Relaxed structures from a DFT study of an adatom of Zr on free-standing monolayer ZrNCl (β)

They can include metastable forms and reference structures, such as a clean host or a free molecule. Learned potentials proposed many of the starting structures, and made any amorphous part.

A slab (Cl54N54Zr55), relaxed in HSE06:
163
Lattice="16.2183 9.3637 0 -16.2183 9.3637 0 0 0 22" pbc="T T F"
Cl 3.596 2.084 7.715
Cl -9.02 5.208 7.694
Cl -5.403 5.19 7.715
Cl -1.799 5.171 7.743
Cl 1.803 5.189 7.715
Cl 5.421 5.207 7.694
Cl 9.031 5.214 7.701
Cl -14.44 8.337 7.743
Cl -10.831 8.331 7.701
Cl -7.211 8.319 7.689
Cl -3.599 8.299 7.701
Cl 0 8.299 7.701
Cl 3.611 8.319 7.689
Cl 7.232 8.331 7.701
Cl 10.84 8.336 7.743
Cl -9.008 11.448 7.689
Cl -5.399 11.44 7.689
Cl -1.8 11.429 7.694
Cl 1.8 11.44 7.689
Cl 5.408 11.448 7.689
Cl 9.023 11.447 7.715
Cl -3.593 14.571 7.715
Cl -0.007 14.571 7.715
Cl 3.588 14.578 7.701
Cl -3.583 2.068 7.805
Cl -0.017 2.069 7.805
Cl 14.418 8.344 7.804
Zr 1.797 1.05 9.549
Zr -3.608 4.148 9.548
Zr 0.008 4.148 9.549
Zr -7.222 4.169 9.499
Zr 3.622 4.169 9.499
Zr -12.628 7.291 9.516
Zr -9.021 7.289 9.491
Zr -5.409 7.276 9.497
Zr -1.8 7.263 9.516
Zr 1.81 7.276 9.497
Zr 5.421 7.289 9.491
Zr 9.029 7.291 9.516
Zr -10.812 10.41 9.497
Zr -7.206 10.402 9.484
Zr -3.602 10.388 9.491
Zr 0.002 10.388 9.491
Zr 3.606 10.403 9.484
Zr 7.212 10.41 9.497
Zr 10.822 10.414 9.548
Zr -8.995 13.531 9.491
Zr -5.397 13.521 9.497
Zr -1.8 13.506 9.499
Zr 1.797 13.522 9.497
Zr 5.395 13.531 9.491
Zr -3.589 16.646 9.549
Zr -0.011 16.646 9.548
Zr -1.8 1.039 9.773
N -10.824 6.249 9.946
N 7.225 6.249 9.946
N -7.219 6.251 9.941
N 3.62 6.251 9.942
N -1.8 9.346 9.946
N -9.01 9.367 9.935
N -5.407 9.358 9.935
N 1.808 9.358 9.935
N 5.41 9.367 9.935
N -10.795 12.49 9.942
N -7.201 12.482 9.935
N -3.604 12.467 9.942
N 0.004 12.467 9.942
N 3.601 12.482 9.935
N 7.195 12.49 9.942
N -5.427 3.133 9.981
N -1.8 3.134 10.022
N 1.827 3.133 9.982
N -3.608 6.237 9.969
N 0.009 6.237 9.969
N -16.204 9.355 10.022
N -12.613 9.37 9.969
N 9.013 9.37 9.969
N 12.605 9.355 10.022
N -5.397 15.601 9.969
N -1.8 15.578 9.982
N 1.797 15.601 9.969
N -9.024 7.292 11.645
N -5.421 7.288 11.649
N 1.822 7.289 11.65
N 5.425 7.293 11.645
N -10.795 10.414 11.65
N -7.206 10.402 11.637
N -3.603 10.383 11.645
N 0.004 10.383 11.645
N 3.606 10.403 11.638
N 7.196 10.414 11.649
N -8.99 13.532 11.645
N -5.402 13.505 11.649
N 1.802 13.505 11.65
N 5.391 13.532 11.645
N 1.841 1.07 11.718
N -7.247 4.184 11.654
N -3.647 4.177 11.718
N 0.048 4.177 11.718
N 3.648 4.184 11.655
N -12.623 7.288 11.671
N -1.8 7.269 11.671
N 9.023 7.287 11.671
N 10.778 10.434 11.718
N -1.8 13.476 11.655
N -3.593 16.597 11.718
N -0.007 16.597 11.718
N -1.8 1.039 12.086
Zr -5.466 3.156 12.117
Zr 1.867 3.156 12.117
Zr -10.821 6.247 12.096
Zr 7.221 6.247 12.097
Zr -7.23 6.259 12.096
Zr -3.626 6.259 12.114
Zr 0.026 6.259 12.115
Zr 3.63 6.26 12.096
Zr -1.8 9.35 12.097
Zr -12.585 9.374 12.115
Zr -9.005 9.369 12.089
Zr -5.412 9.361 12.089
Zr 1.812 9.361 12.089
Zr 5.405 9.369 12.089
Zr 8.985 9.374 12.114
Zr -10.782 12.495 12.096
Zr -7.201 12.477 12.089
Zr -3.606 12.453 12.096
Zr 0.006 12.454 12.096
Zr 3.602 12.477 12.089
Zr 7.183 12.495 12.096
Zr -1.8 15.532 12.117
Zr -5.408 15.575 12.114
Zr 1.808 15.575 12.115
Zr -1.8 3.221 12.158
Zr -16.128 9.311 12.157
Zr 12.529 9.311 12.157
Cl -9.037 5.218 13.902
Cl 5.438 5.218 13.902
Cl -5.466 5.252 13.92
Cl 1.867 5.254 13.921
Cl -10.802 8.33 13.908
Cl -7.22 8.335 13.897
Cl -3.613 8.324 13.908
Cl 0.014 8.324 13.908
Cl 3.621 8.335 13.897
Cl 7.203 8.331 13.908
Cl -8.989 11.449 13.897
Cl -5.408 11.424 13.897
Cl -1.8 11.409 13.902
Cl 1.809 11.424 13.897
Cl 5.39 11.449 13.897
Cl -12.536 11.47 13.921
Cl 8.937 11.47 13.92
Cl -3.617 14.483 13.921
Cl 0.016 14.485 13.92
Cl -7.202 14.553 13.908
Cl 3.603 14.553 13.908
Cl -1.8 5.221 13.957
Cl -14.395 8.311 13.956
Cl 10.797 8.312 13.957
Zr -1.798 1.038 14.298
Cl -3.937 2.274 14.307
Cl 0.338 2.278 14.311
Cl -1.804 17.295 14.311

A slab (Cl54N54Zr55, charge +2, net moment 2 μB), relaxed in rev-vdW-DF2:
163
Lattice="16.242 9.3773 0 -16.242 9.3773 0 0 0 22" pbc="T T F"
Cl -3.623 2.092 7.532
Cl 0.013 2.092 7.532
Cl -1.805 17.697 7.532
Cl 3.582 2.085 7.575
Cl -1.805 5.126 7.612
Cl -9.042 5.22 7.553
Cl -5.401 5.186 7.575
Cl 1.791 5.186 7.575
Cl 5.432 5.22 7.553
Cl 9.062 5.24 7.567
Cl -7.226 8.33 7.552
Cl -3.602 8.287 7.567
Cl -0.007 8.287 7.567
Cl 3.617 8.33 7.552
Cl -14.51 8.378 7.612
Cl -10.874 8.354 7.567
Cl 7.264 8.354 7.567
Cl 10.9 8.377 7.612
Cl -1.805 11.44 7.553
Cl -9.024 11.471 7.552
Cl -5.405 11.458 7.552
Cl 1.796 11.458 7.552
Cl 5.415 11.471 7.552
Cl 9.051 11.462 7.575
Cl -3.595 14.611 7.575
Cl -0.014 14.611 7.575
Cl 3.571 14.618 7.567
Zr -1.804 1.042 9.189
Zr -7.244 4.183 9.342
Zr 3.635 4.183 9.342
Zr 7.239 4.179 9.342
Zr -9.043 7.306 9.342
Zr -5.421 7.283 9.349
Zr 1.812 7.283 9.349
Zr 5.434 7.306 9.342
Zr -10.834 10.431 9.349
Zr -7.219 10.419 9.336
Zr -3.61 10.396 9.342
Zr 0 10.396 9.342
Zr 3.609 10.419 9.336
Zr 7.224 10.431 9.349
Zr -5.401 13.544 9.349
Zr -1.805 13.516 9.342
Zr 1.792 13.544 9.349
Zr 5.393 13.556 9.342
Zr 1.789 1.06 9.395
Zr -3.617 4.145 9.396
Zr 0.008 4.145 9.395
Zr -12.658 7.308 9.371
Zr -1.805 7.265 9.371
Zr 9.048 7.308 9.371
Zr 10.844 10.438 9.395
Zr -3.586 16.675 9.395
Zr -0.024 16.675 9.395
N -5.429 3.134 9.835
N 1.819 3.135 9.835
N 5.43 3.136 9.803
N -3.613 6.211 9.837
N 0.004 6.211 9.837
N -10.856 6.268 9.811
N -7.235 6.261 9.803
N 3.626 6.261 9.803
N 7.247 6.268 9.811
N -1.805 9.345 9.811
N -12.667 9.401 9.837
N -9.033 9.387 9.799
N -5.418 9.364 9.799
N 1.808 9.364 9.799
N 5.424 9.387 9.799
N 9.057 9.401 9.837
N -7.205 12.507 9.799
N -3.609 12.485 9.803
N -0.001 12.484 9.803
N 3.596 12.507 9.799
N 7.203 12.513 9.803
N -5.377 15.646 9.837
N -1.805 15.612 9.835
N 1.767 15.647 9.837
N -0.1 0.058 9.888
N -1.805 3.011 9.888
N 12.732 9.435 9.887
N -7.25 4.186 11.518
N 3.641 4.186 11.518
N 7.237 4.179 11.515
N -12.659 7.309 11.543
N -9.042 7.304 11.515
N -5.42 7.287 11.52
N -1.805 7.264 11.543
N 1.811 7.287 11.52
N 5.433 7.304 11.515
N 9.049 7.309 11.543
N -10.831 10.428 11.52
N -7.219 10.419 11.508
N -3.609 10.398 11.515
N 0 10.398 11.515
N 3.609 10.419 11.508
N 7.222 10.428 11.52
N -5.405 13.544 11.52
N -1.805 13.509 11.518
N 1.796 13.544 11.52
N 5.395 13.556 11.515
N 1.783 1.07 11.586
N -3.623 4.136 11.586
N 0.013 4.136 11.586
N 10.849 10.447 11.586
N -3.575 16.676 11.586
N -0.035 16.676 11.586
Zr -5.482 3.165 11.992
Zr -1.805 3.192 12.024
Zr 1.873 3.165 11.992
Zr -10.842 6.26 11.98
Zr -7.244 6.272 11.975
Zr -3.628 6.259 12
Zr 0.019 6.259 12.001
Zr 3.635 6.272 11.975
Zr 7.233 6.26 11.98
Zr -16.185 9.345 12.024
Zr 12.576 9.345 12.023
Zr -12.617 9.39 12
Zr -9.023 9.386 11.972
Zr -5.421 9.373 11.972
Zr -1.805 9.361 11.98
Zr 1.812 9.373 11.972
Zr 5.414 9.386 11.972
Zr 9.008 9.39 12.001
Zr -10.797 12.516 11.975
Zr -7.211 12.499 11.972
Zr -3.614 12.471 11.975
Zr 0.005 12.471 11.975
Zr 3.602 12.499 11.972
Zr 7.188 12.515 11.975
Zr -5.411 15.609 12
Zr -1.805 15.55 11.992
Zr 1.802 15.609 12
N -1.805 1.042 12.267
Cl 3.648 2.106 13.786
Cl -9.043 5.221 13.771
Cl -5.452 5.233 13.786
Cl -1.805 5.19 13.828
Cl 1.843 5.233 13.786
Cl 5.434 5.221 13.771
Cl -14.454 8.345 13.827
Cl -10.834 8.347 13.779
Cl -7.229 8.341 13.768
Cl -3.616 8.324 13.78
Cl 0.007 8.324 13.78
Cl 3.619 8.341 13.768
Cl 7.225 8.347 13.78
Cl 10.845 8.345 13.828
Cl -5.414 11.45 13.768
Cl -1.805 11.438 13.771
Cl 1.805 11.45 13.768
Cl -9.013 11.467 13.768
Cl 5.404 11.467 13.768
Cl 8.984 11.483 13.786
Cl -3.61 14.542 13.786
Cl 0.001 14.542 13.786
Cl -7.206 14.587 13.78
Cl 3.596 14.587 13.78
Cl -3.921 2.265 14.318
Cl 0.312 2.263 14.318
Cl -1.803 17.352 14.319
Zr -1.805 1.042 14.468

A slab (Cl54N54Zr55, charge +1, net moment 1 μB), relaxed in r2SCAN+rVV10:
163
Lattice="16.2167 9.3627 0 -16.2167 9.3627 0 0 0 22" pbc="T T F"
Cl -3.604 2.081 7.559
Cl 0.005 2.081 7.565
Cl 3.578 2.079 7.593
Cl -1.798 5.125 7.626
Cl -9.026 5.211 7.567
Cl -5.392 5.179 7.588
Cl 1.791 5.176 7.591
Cl 5.423 5.209 7.571
Cl 9.046 5.227 7.583
Cl -10.852 8.338 7.584
Cl -7.213 8.317 7.568
Cl -3.595 8.279 7.579
Cl -0.004 8.277 7.583
Cl 3.612 8.315 7.568
Cl 7.249 8.336 7.579
Cl -14.479 8.359 7.627
Cl 10.879 8.357 7.626
Cl -5.396 11.44 7.568
Cl -1.8 11.424 7.571
Cl 1.796 11.439 7.567
Cl 9.036 11.442 7.588
Cl -9.009 11.451 7.567
Cl 5.408 11.45 7.568
Cl -3.588 14.586 7.591
Cl -0.011 14.586 7.593
Cl 3.57 14.592 7.584
Cl -1.8 17.68 7.565
Zr -1.804 1.041 9.253
Zr 1.79 1.053 9.419
Zr -3.611 4.14 9.413
Zr 0.012 4.142 9.419
Zr -7.231 4.175 9.363
Zr 3.626 4.174 9.367
Zr -12.637 7.295 9.395
Zr -9.026 7.29 9.365
Zr -5.409 7.273 9.37
Zr -1.802 7.256 9.392
Zr 1.811 7.269 9.373
Zr 5.427 7.293 9.365
Zr 9.031 7.294 9.392
Zr -10.812 10.413 9.372
Zr -7.207 10.403 9.358
Zr -3.602 10.379 9.365
Zr 0.004 10.382 9.365
Zr 3.604 10.402 9.358
Zr 7.213 10.41 9.37
Zr 10.826 10.419 9.413
Zr -8.989 13.531 9.365
Zr -5.39 13.523 9.373
Zr -1.802 13.498 9.367
Zr 1.793 13.519 9.372
Zr 5.39 13.534 9.365
Zr -3.581 16.643 9.419
Zr -0.017 16.648 9.419
N -5.421 3.13 9.846
N 5.418 3.131 9.822
N 3.625 6.25 9.822
N -10.839 6.258 9.829
N -7.218 6.251 9.819
N 7.234 6.251 9.829
N -1.796 9.335 9.828
N 1.806 9.346 9.817
N -9.015 9.367 9.817
N -5.41 9.352 9.816
N 5.413 9.372 9.816
N -7.191 12.487 9.817
N -3.601 12.461 9.822
N -0.002 12.467 9.822
N 3.598 12.486 9.817
N 7.193 12.488 9.819
N -0.093 0.054 9.903
N -1.793 3.023 9.902
N 1.816 3.121 9.853
N -3.606 6.203 9.85
N 0.002 6.209 9.854
N -12.635 9.385 9.855
N 9.042 9.384 9.85
N 12.701 9.404 9.903
N -5.376 15.62 9.853
N -1.795 15.592 9.853
N 1.771 15.612 9.855
N -7.23 4.175 11.534
N 3.64 4.175 11.538
N 7.227 4.175 11.534
N -9.025 7.295 11.533
N -5.416 7.274 11.537
N 1.81 7.281 11.539
N 5.421 7.289 11.533
N -10.812 10.407 11.538
N -7.201 10.399 11.526
N -3.602 10.386 11.533
N -0.002 10.378 11.534
N 3.61 10.4 11.526
N 7.209 10.415 11.537
N -5.401 13.517 11.539
N -1.795 13.486 11.538
N 1.797 13.522 11.538
N 5.386 13.53 11.533
N 1.79 1.073 11.606
N -3.619 4.145 11.595
N 0.008 4.13 11.605
N -12.63 7.292 11.563
N -1.796 7.253 11.56
N 9.038 7.292 11.56
N 10.818 10.424 11.595
N -0.034 16.637 11.606
N -3.573 16.654 11.604
Zr -5.465 3.155 12
Zr -1.808 3.185 12.032
Zr 1.868 3.161 12.008
Zr -10.819 6.246 11.993
Zr 0.022 6.247 12.013
Zr -7.232 6.258 11.987
Zr -3.621 6.253 12.01
Zr 3.628 6.259 11.989
Zr 7.222 6.25 11.993
Zr -16.147 9.322 12.036
Zr -1.802 9.346 11.993
Zr 12.556 9.336 12.032
Zr -12.594 9.373 12.014
Zr -9.006 9.371 11.985
Zr -5.409 9.357 11.985
Zr 1.811 9.36 11.985
Zr 5.409 9.368 11.985
Zr 8.991 9.372 12.01
Zr 0.009 12.449 11.989
Zr -10.777 12.492 11.989
Zr -7.201 12.477 11.985
Zr -3.607 12.454 11.989
Zr 3.598 12.476 11.985
Zr 7.181 12.496 11.987
Zr -1.804 15.527 12.008
Zr -5.4 15.583 12.012
Zr 1.803 15.583 12.013
N -1.788 1.033 12.199
Cl -9.026 5.211 13.792
Cl -5.443 5.224 13.804
Cl -1.804 5.179 13.846
Cl 1.845 5.23 13.809
Cl 5.429 5.213 13.791
Cl -10.814 8.331 13.8
Cl -7.216 8.326 13.787
Cl -3.609 8.311 13.801
Cl 0.008 8.31 13.799
Cl 3.616 8.328 13.788
Cl 7.215 8.333 13.801
Cl 10.83 8.335 13.846
Cl -8.995 11.447 13.791
Cl -5.404 11.429 13.788
Cl -1.8 11.418 13.791
Cl 1.805 11.429 13.791
Cl 5.398 11.448 13.787
Cl -12.563 11.465 13.806
Cl 8.971 11.464 13.804
Cl -3.607 14.513 13.808
Cl 0.006 14.51 13.805
Cl -7.193 14.563 13.799
Cl 3.594 14.562 13.8
Cl -14.43 8.33 13.852
Cl -3.9 2.25 14.272
Cl 0.34 2.277 14.314
Cl -1.802 17.298 14.31
Zr -1.769 1.025 14.441

A slab (Cl54N54Zr55, charge +1, net moment 1 μB), relaxed in rev-vdW-DF2:
163
Lattice="16.242 9.3773 0 -16.242 9.3773 0 0 0 22" pbc="T T F"
Cl 3.587 2.088 7.644
Cl -9.043 5.221 7.618
Cl -5.407 5.195 7.636
Cl 1.794 5.191 7.647
Cl 5.425 5.217 7.623
Cl 9.051 5.232 7.634
Cl -7.227 8.335 7.616
Cl -3.605 8.308 7.629
Cl -0.006 8.3 7.634
Cl 3.611 8.331 7.62
Cl 7.245 8.345 7.629
Cl -10.862 8.35 7.633
Cl -1.806 11.447 7.623
Cl -9.026 11.47 7.619
Cl -5.409 11.462 7.62
Cl 1.795 11.459 7.619
Cl 5.41 11.468 7.616
Cl 9.04 11.462 7.636
Cl -3.599 14.605 7.646
Cl -0.015 14.604 7.643
Cl 3.58 14.609 7.632
Cl -3.575 2.064 7.694
Cl -0.028 2.075 7.696
Cl -1.802 5.157 7.676
Cl -14.48 8.36 7.674
Cl 10.875 8.36 7.676
Cl 14.431 8.365 7.696
Zr -7.245 4.182 9.414
Zr 3.628 4.182 9.425
Zr 7.233 4.177 9.419
Zr -12.654 7.306 9.446
Zr -9.041 7.304 9.416
Zr -5.423 7.29 9.419
Zr -1.805 7.275 9.444
Zr 1.809 7.286 9.428
Zr 5.428 7.304 9.418
Zr 9.039 7.303 9.444
Zr -10.83 10.43 9.425
Zr -7.22 10.422 9.411
Zr -3.611 10.402 9.418
Zr -0.001 10.402 9.419
Zr 3.607 10.419 9.411
Zr 7.217 10.428 9.419
Zr -5.406 13.545 9.428
Zr -1.808 13.521 9.424
Zr 1.795 13.541 9.424
Zr 5.395 13.555 9.416
Zr -1.803 1.041 9.536
Zr 1.801 1.059 9.471
Zr -3.62 4.16 9.464
Zr 0.01 4.156 9.482
Zr 10.829 10.432 9.464
Zr -3.595 16.668 9.482
Zr -0.017 16.665 9.47
N -0.029 0.017 9.942
N -5.437 3.138 9.897
N 1.823 3.137 9.918
N 5.427 3.134 9.878
N -3.617 6.239 9.899
N 0.003 6.231 9.913
N -10.852 6.265 9.882
N -7.235 6.264 9.871
N 3.623 6.263 9.879
N 7.236 6.262 9.882
N -12.646 9.394 9.909
N -9.028 9.385 9.871
N -5.42 9.371 9.87
N -1.805 9.357 9.882
N 1.806 9.369 9.873
N 5.416 9.385 9.87
N 9.031 9.39 9.899
N -7.211 12.506 9.873
N -3.613 12.486 9.878
N -0.001 12.488 9.878
N 3.6 12.503 9.871
N 7.2 12.511 9.871
N -5.395 15.636 9.913
N -1.806 15.607 9.917
N 1.784 15.632 9.908
N -1.798 3.101 9.968
N 12.658 9.384 9.969
N -7.255 4.189 11.588
N -3.648 4.18 11.643
N 3.647 4.191 11.601
N 7.236 4.179 11.593
N -12.653 7.305 11.621
N -9.042 7.305 11.59
N -5.432 7.295 11.593
N -1.805 7.275 11.617
N 1.814 7.296 11.599
N 5.43 7.306 11.591
N 9.039 7.303 11.617
N -10.819 10.43 11.596
N -7.219 10.42 11.584
N -3.612 10.399 11.591
N -0.002 10.399 11.593
N 3.609 10.419 11.584
N 7.208 10.433 11.593
N 10.8 10.446 11.644
N -5.411 13.536 11.599
N -1.806 13.501 11.6
N 1.8 13.532 11.596
N 5.395 13.555 11.59
N 1.823 1.081 11.668
N 0.016 4.153 11.679
N -0.025 16.634 11.666
N -3.589 16.664 11.678
Zr -5.478 3.163 12.047
Zr -7.245 6.269 12.045
Zr -9.02 9.385 12.045
Zr -5.423 9.376 12.045
Zr 1.811 9.376 12.046
Zr 5.411 9.386 12.045
Zr -7.214 12.499 12.046
Zr 3.604 12.496 12.045
Zr 7.19 12.517 12.045
N -1.777 1.028 12.114
Zr -1.834 3.211 12.09
Zr 1.872 3.17 12.073
Zr -10.84 6.258 12.051
Zr -3.635 6.274 12.066
Zr 0.017 6.264 12.077
Zr 3.633 6.275 12.051
Zr 7.229 6.26 12.053
Zr -16.134 9.314 12.087
Zr -12.603 9.391 12.074
Zr -1.807 9.364 12.053
Zr 8.992 9.388 12.066
Zr 12.547 9.36 12.091
Zr -10.798 12.516 12.051
Zr -3.617 12.472 12.051
Zr 0.004 12.47 12.051
Zr -1.81 15.549 12.072
Zr -5.416 15.608 12.076
Zr 1.808 15.596 12.073
Cl -7.231 8.341 13.849
Cl 5.403 11.469 13.849
Cl -9.045 5.222 13.851
Cl -5.456 5.229 13.866
Cl -1.82 5.213 13.904
Cl 5.438 5.226 13.855
Cl 1.858 5.258 13.873
Cl -14.443 8.338 13.917
Cl -10.825 8.344 13.862
Cl -3.623 8.334 13.861
Cl 0.005 8.332 13.862
Cl 3.621 8.348 13.851
Cl 7.214 8.348 13.861
Cl 10.816 8.346 13.903
Cl -5.419 11.445 13.851
Cl -1.807 11.432 13.855
Cl 1.807 11.446 13.851
Cl -12.567 11.488 13.872
Cl -9.009 11.467 13.851
Cl 8.986 11.487 13.866
Cl -3.623 14.519 13.873
Cl 0.008 14.519 13.872
Cl -7.213 14.584 13.862
Cl 3.603 14.58 13.862
Cl -3.812 2.2 14.194
Zr -1.662 0.972 14.352
Cl 0.361 2.333 14.384
Cl -1.846 17.293 14.372

A slab (Cl54N54Zr55, net moment 2 μB), relaxed in r2SCAN+rVV10:
163
Lattice="16.2167 9.3627 0 -16.2167 9.3627 0 0 0 22" pbc="T T F"
Cl -3.606 2.082 7.569
Cl 0.001 2.081 7.578
Cl 3.579 2.08 7.604
Cl -1.801 5.131 7.636
Cl -9.027 5.212 7.578
Cl -5.396 5.182 7.6
Cl 1.791 5.18 7.599
Cl 5.42 5.21 7.583
Cl 9.042 5.227 7.595
Cl -10.851 8.338 7.597
Cl -7.215 8.318 7.58
Cl -3.598 8.282 7.589
Cl -0.006 8.282 7.595
Cl 3.61 8.317 7.58
Cl 7.245 8.337 7.589
Cl 14.414 8.32 7.577
Cl -14.477 8.358 7.635
Cl 10.873 8.357 7.636
Cl -5.398 11.44 7.581
Cl -1.802 11.426 7.583
Cl 1.795 11.439 7.577
Cl 9.031 11.444 7.599
Cl -9.01 11.451 7.576
Cl 5.405 11.451 7.581
Cl -3.591 14.584 7.599
Cl -0.012 14.585 7.604
Cl 3.57 14.591 7.597
Zr -1.809 1.044 9.28
Zr 1.792 1.05 9.439
Zr -3.614 4.142 9.432
Zr 0.015 4.148 9.436
Zr -7.236 4.177 9.386
Zr 3.623 4.176 9.389
Zr -12.641 7.298 9.419
Zr -9.028 7.289 9.389
Zr -5.41 7.277 9.393
Zr -1.806 7.261 9.414
Zr 1.81 7.269 9.396
Zr 5.427 7.295 9.388
Zr 9.025 7.295 9.414
Zr -10.81 10.416 9.396
Zr -7.211 10.405 9.382
Zr -3.604 10.378 9.388
Zr 0.004 10.385 9.388
Zr 3.6 10.404 9.382
Zr 7.211 10.409 9.393
Zr 10.822 10.422 9.431
Zr -8.991 13.529 9.388
Zr -5.39 13.524 9.396
Zr -1.806 13.499 9.389
Zr 1.792 13.516 9.395
Zr 5.39 13.537 9.389
Zr -3.584 16.638 9.436
Zr -0.014 16.649 9.439
N 5.413 3.135 9.837
N 7.23 6.246 9.843
N -10.843 6.261 9.846
N -7.215 6.254 9.835
N 3.628 6.253 9.836
N -1.794 9.34 9.844
N 1.804 9.344 9.833
N -9.015 9.362 9.834
N -5.416 9.356 9.832
N 5.407 9.376 9.832
N -7.189 12.49 9.833
N -3.603 12.457 9.837
N -0.007 12.471 9.837
N 3.602 12.487 9.834
N 7.191 12.484 9.835
N -0.096 0.057 9.91
N -1.789 3.031 9.908
N -5.427 3.134 9.859
N 1.813 3.118 9.863
N -3.61 6.202 9.864
N -0.004 6.218 9.866
N 10.831 6.259 9.866
N -12.627 9.389 9.868
N 9.042 9.386 9.864
N 12.694 9.397 9.908
N -1.793 15.595 9.863
N 1.77 15.604 9.869
N -7.198 10.398 11.549
N 3.614 10.399 11.549
N 1.789 1.084 11.625
N 0.001 4.129 11.621
N -7.227 4.173 11.555
N -3.623 4.154 11.612
N 3.646 4.174 11.558
N 7.225 4.181 11.556
N -12.624 7.29 11.585
N -9.026 7.301 11.556
N -5.422 7.273 11.558
N -1.793 7.254 11.581
N 1.808 7.289 11.56
N 5.415 7.286 11.555
N 9.039 7.29 11.581
N 12.639 7.297 11.62
N -10.817 10.405 11.56
N -3.605 10.393 11.555
N -0.007 10.376 11.556
N 7.205 10.421 11.558
N 10.809 10.42 11.611
N -5.408 13.514 11.56
N -1.791 13.483 11.558
N 1.795 13.527 11.56
N 5.381 13.527 11.556
N -0.043 16.631 11.625
Zr -5.463 3.153 12.011
Zr -1.811 3.185 12.034
Zr 1.866 3.167 12.018
Zr -10.819 6.245 12.008
Zr 0.022 6.246 12.024
Zr -7.235 6.257 12.002
Zr -3.622 6.257 12.023
Zr 3.622 6.258 12.002
Zr 7.22 6.254 12.008
Zr -16.144 9.32 12.036
Zr -1.807 9.346 12.008
Zr 12.555 9.339 12.033
Zr -12.6 9.373 12.026
Zr -9.007 9.375 12.001
Zr -5.408 9.357 12
Zr 1.809 9.364 12
Zr 5.409 9.367 12
Zr 8.987 9.372 12.023
Zr 0.01 12.45 12.004
Zr -10.777 12.491 12.004
Zr -7.205 12.477 12
Zr -3.608 12.459 12.002
Zr 3.594 12.476 12.001
Zr 7.181 12.499 12.002
Zr -1.811 15.527 12.017
Zr -5.399 15.583 12.024
Zr 1.8 15.588 12.026
N -1.779 1.03 12.192
Cl -9.026 5.211 13.82
Cl -5.442 5.225 13.827
Cl 1.841 5.231 13.833
Cl 5.426 5.213 13.816
Cl -10.817 8.333 13.824
Cl -7.216 8.327 13.813
Cl -3.61 8.312 13.828
Cl 0.005 8.31 13.823
Cl 3.614 8.328 13.813
Cl 7.214 8.333 13.828
Cl -8.997 11.449 13.819
Cl -5.405 11.431 13.813
Cl -1.802 11.42 13.816
Cl 1.803 11.43 13.819
Cl 5.397 11.449 13.812
Cl -12.567 11.466 13.828
Cl 8.971 11.463 13.828
Cl -3.609 14.516 13.833
Cl 0.003 14.513 13.828
Cl -7.194 14.566 13.823
Cl 3.592 14.563 13.825
Cl -1.805 5.175 13.867
Cl -14.436 8.334 13.876
Cl 10.832 8.338 13.866
Cl -3.901 2.253 14.307
Cl 0.338 2.278 14.35
Cl -1.805 17.298 14.346
Zr -1.77 1.025 14.431
